Computed values

Tantalum replacing gallium (Ta_Ga) in Ga3AlP4 (P-43m) (ordered phase of the alloy) was studied in r²SCAN (remark: this charge state isn't settled), where its closest tantalum–phosphorus distance, charge state -1 equals 2.42 Å and its Ta off-site displacement, q = -1 equals 0.01 Å.